Calculated properties

At the r2SCAN + Kubo-Greenwood on PBEsol geometries level, antisite mixing between the sublattices of cubic ScAl [Pm-3m] (Bragg–Williams S = 0.75 (1 perfect order, 0 complete disorder), ferromagnetic initial moments, no thermal vibrations, orientationally averaged, spin-up and spin-down channels conducting in parallel) (remark: not checked against measurements; spin mixing could raise it; this functional tends to overestimate metals' moments; relaxed without spin) shows a ρ_0 of 157 μΩ·cm.

At the DD-PBE0 on HSE06 geometries level, substitutional Ta on the Hf site paired with substitutional Zr on the Hf site in monoclinic hafnium(IV) oxide (charge 0, spin 1/2, about C1 symmetry, nucleus: Zr with 7 O at 2.04 to 2.28 Å, part of the defect, 3.4 Å from the atom with the most spin) (remark: hardly checked against measurements for such a metal; the isotropic part is numerically unsure by about 3 MHz; the isotropic part lacks core polarization) shows a ⁹¹Zr isotropic hyperfine coupling constant of 4.05 MHz.

According to DFT-r2SCAN, one impact of a neutral 50 eV Ar atom on (101)-oriented α-cristobalite SiO2 with surface fluorine at an areal density of 4.9 × 10¹⁴ cm⁻² (incident along the surface normal, on a trajectory passing 0.67 Å from the F atom 0.9 Å above the top and 1.21 Å from the Si atom 0.6 Å below the top, substrate at 0 K) (remark: not checked against measurements; one trajectory, not a mean) has a total-energy difference, final state (relaxed slab, departed species at rest) minus initial state (undisturbed slab, free projectile) of 3.39 eV.

At the PBEsol on r2SCAN+rVV10 geometries level, perovskite BaTiO3 with 4 Sr for Ba and 4 Hf for Ti in 8 formula units (one quasi-random cell, stress-free, space group P1, pseudocubic axes a ≤ b ≤ c) (remark: not checked against measurements) shows an avg. Ti Born effective charge (BEC, aa component) of 6.04 e, an average Born effective charge of Ti along the b axis of 5.87 e, a mean cc component of the Born effective charge tensor of Ti of 5.88 e, an avg. Hf Born effective charge (BEC, aa component) of 6.18 e, an average Born effective charge of Hf along the b axis of 6.15 e and a mean cc component of the Born effective charge tensor of Hf of 6.19 e.

According to rev-vdW-DF2, HCHO on the DMBD-covered Ru(0001) surface (1.3 DMBD nm⁻²) (1.59 nm² cell, dmbd: 2,3-dimethylbutadiene) has a nearest surface Ru distance from adsorbate C of 2.13 angstrom, a nearest surface Ru distance from adsorbate O of 2.15 angstrom, a d(C–H) in the adsorbate of 1.10 angstrom and a d(C–O) in the adsorbate of 1.42 angstrom.

According to DFT-HSE06, an interstitial Ir atom in alpha-aluminum(III) oxide [R-3c] (charge +2, spin 1/2, about Ci symmetry, nucleus: Al with 6 O at 1.81 to 2.09 Å, 2.87 Å from the atom with the most spin, mean of 2 alike) (remark: the isotropic part lacks core polarization) has an a_iso(²⁷Al) of -3.03 MHz and an axial part b of the aluminum-27 hyperfine interaction (A∥ = A_iso + 2b) of 0.66 MHz.

At the r2SCAN+rVV10//rev-vdW-DF2 level, Ti(C6H6)2* on Si-terminated C54-TiSi2(111) precovered by H* at 13.2 nm⁻² (1.82 nm² surface supercell) (remark: the same calculation in rev-vdW-DF2 missed its lab check on clean surfaces; the surface itself rearranges; the layer rearranges into a lower form than its reference; the layer has a lower arrangement that the search missed; the search may have missed a lower arrangement of the layer; may include a further rebuilding of the surface) shows an energy of adsorption (negative = exothermic) of -0.79 eV.

At the rev-vdW-DF2 level, the reaction AlH(CH3)2* → Al(CH3)2* + H* on Al-terminated θ-CuAl2(001) precovered with 2.2 hfac per nm² (1.83 nm² cell, hfac: hexafluoroacetylacetonate) (remark: this method missed its lab check on clean surfaces' barriers; the layer has a lower arrangement that the search missed; counts from the reactant's rearranged layer; the search may have missed a lower arrangement of the layer) shows an E_TS relative to the gas-phase reactant of -0.89 eV.

According to r2SCAN+rVV10, a 3-atom Bi cluster on bare Si(100), with buckled dimers (p(2×2)) (lowest form found, unreacted with the surface) (remark: this method missed its lab check) has a binding energy per atom relative to isolated adatoms (positive = bound) of 0.52 eV, an energy required to detach a single atom from the cluster onto the bare surface as an isolated adatom of 0.15 eV and a mean adsorption energy per atom relative to free atoms (positive = exothermic) of 3.25 eV.

According to rev-vdW-DF2, the reaction Ni(EtCp)2(g) + SiH3Cl(g) → NiSi(s) + 2 cyclo[C(CHCH3)CHCHCHCH](g) + 2 H2(g) + HCl(g) (remark: this method missed its lab check, putting depositions too far uphill) has a reaction energy without zero-point or thermal corrections of 0.98 eV, a reaction free energy at 200 °C with each gas at 1 bar of -1.24 eV, a reaction free energy at 300 °C with each gas at 1 bar of -1.63 eV and a reaction free energy at 400 °C with each gas at 1 bar of -2.03 eV.

At the DFT-PBEsol level, t-phase HfO2 (space group P42/nmc) with 6.25 cation% Mg and 6.25 cation% Mo (cell and ions relaxed to zero stress, single Hf28Mg2Mo2O64 SQS cell) (remark: the same calculation in r2SCAN+rVV10 missed its lab check; the tetragonal cell is distorted, and is tetragonal only on average) shows a mean strain-clamped static permittivity, electronic plus ionic of 33.0, a lowest principal static κ at fixed strain of 22.1, an intermediate principal clamped static permittivity ε^S of 31.0 and a largest principal static dielectric constant at fixed strain of 46.0.

At the BEEF-vdW on rev-vdW-DF2 geometries level, an ordered monolayer of the phosphonic acid C6H7O3P (R-PO(OH)2 → RPO3H* + H*, R = phenyl, H* on a surface anion) on clean rutile GeO2(110) (molecules packed at 4.2 per nm², 3 to a cell) (remark: not checked against measurements; sensitive to the slab's thickness; not every molecule is bonded to the surface; protons moved, so the layer isn't quite the equation's product) shows a per-molecule reaction energy ΔE_r (from the uncoated surface and gaseous reactant, ΔE_r < 0 favorable) of -1.84 eV.

According to binary-encounter-Bethe (BEB) theory on G0W0 levels//ωB97X-D3(BJ), gaseous Al(SiMe3)Cl2 (name: dichloro(trimethylsilyl)aluminium) (remark: not checked against measurements) has an electron energy at the peak of the ionisation cross section of 66 eV.

At the optB88-vdW//rev-vdW-DF2 level, the reaction Al(C2H5)3* → Al(C2H5)2* + C2H5* on Al-terminated RuAl(100) precovered with 2.5 acac per nm² (1.61 nm² cell, acac: acetylacetonate) (remark: the same calculation in rev-vdW-DF2 missed its lab check on clean surfaces' barriers) shows a forward barrier E_a,fwd, referenced to the adsorbed reactant of 1.13 eV and an E_TS relative to the gas-phase reactant of -0.22 eV.

At the r2SCAN-D4/SMD//B3LYP-D4 with no outer waters level, the aqueous conversion of [Hf(C9H6NO)(OH)(H2O)5]²⁺ (dodecahedral, singlet, ligand bound by 1 phenolic O and 1 ring N) to [Hf(C9H7NO)(OH)2(H2O)3]²⁺ (octahedral, singlet, ligand bound by 1 phenolic O, protonated at ring N) (balanced by liquid water; ligand, in any protonation state: 8-hydroxyquinolinate) (remark: not checked against measurements) shows a standard free energy change ΔG° at 25 °C of -6.3 kJ mol⁻¹.

At the r2SCAN on r2SCAN+rVV10 geometries level, a Ru atom (bonded to 10 C) of intact adsorbed Ru(EtCp)2 on hydroxylated m-ZrO2(-111) at a bridging OH coverage of 4.5 nm⁻² (θ = 0.75 nm⁻²) shows a ground-state QTAIM charge of Ru of 0.60 e, a Bader charge on core-ionised Ru, counting the hole's positive charge of 0.37 e and a number of electrons gained by the adsorbate on core-hole formation from Bader analysis, which overestimates the charge transfer of 0.08.